AlB2-type HfB2 (P6/mmm), (10-11) surface by BEEF-vdW, on RPBE's structures -> adsorption energy of H by BEEF-vdW -0.87 eV
Tl2MgCl8 (C2/m) by HSE06 -> calculated least direct gap 3.06 eV, calculated band gap with spin-orbit coupling 2.99 eV